[r²SCAN] Cl2Hf2NO (No. 160): 633 nm reflectivity contrast between light polarizations = 50 points, mean interband contribution to Im ε between 800 and 2500 nm = 2.8, ⟨σ_abs⟩/V over the 700–1350 nm band for a small sphere in H₂O = 11.2 μm² per μm³, ⟨σ_abs⟩/V over the 400–700 nm band for a small sphere in H₂O = 11.0 μm² per μm³
[r²SCAN] ORb4 (No. 139): 633 nm reflectivity contrast between light polarizations = 8 points
[r²SCAN+rVV10] Hf3NdS6 (No. 141): 633 nm reflectivity contrast between light polarizations = 0 points, mean interband contribution to Im ε between 800 and 2500 nm = 13.9, ⟨σ_abs⟩/V over the 700–1350 nm band for a small sphere in H₂O = 26.2 μm² per μm³, ⟨σ_abs⟩/V over the 400–700 nm band for a small sphere in H₂O = 11.3 μm² per μm³
[GGA-PBEsol] CuSe2Zn (No. 160), wavelength: 633, thickness: 10: 633 nm reflectivity contrast between light polarizations = 33 points, ⟨σ_abs⟩/V over the 400–700 nm band for a small sphere in H₂O = 10.6 μm² per μm³, ⟨σ_abs⟩/V over the 700–1350 nm band for a small sphere in H₂O = 24.2 μm² per μm³, mean interband contribution to Im ε between 800 and 2500 nm = 12.9
[r²SCAN] LiSnZn (No. 216): 633 nm reflectivity contrast between light polarizations = 0 points, color coordinate difference a* − b* = -27
[r²SCAN] O8SrTa3 (No. 65): 633 nm reflectivity contrast between light polarizations = 53 points, mean interband contribution to Im ε between 800 and 2500 nm = 3.4, ⟨σ_abs⟩/V over the 700–1350 nm band for a small sphere in H₂O = 28.6 μm² per μm³, ⟨σ_abs⟩/V over the 400–700 nm band for a small sphere in H₂O = 1.6 μm² per μm³
[r²SCAN] CaS3Y2 (No. 12): 633 nm reflectivity contrast between light polarizations = 10 points, mean interband contribution to Im ε between 800 and 2500 nm = 15.7, ⟨σ_abs⟩/V over the 700–1350 nm band for a small sphere in H₂O = 7.6 μm² per μm³, ⟨σ_abs⟩/V over the 400–700 nm band for a small sphere in H₂O = 47.4 μm² per μm³
[r²SCAN+rVV10] Ge4NdO12Sr3 (No. 123): 633 nm reflectivity contrast between light polarizations = 0 points, mean interband contribution to Im ε between 800 and 2500 nm = 0.1, ⟨σ_abs⟩/V over the 700–1350 nm band for a small sphere in H₂O = 36.9 μm² per μm³, ⟨σ_abs⟩/V over the 400–700 nm band for a small sphere in H₂O = 1.1 μm² per μm³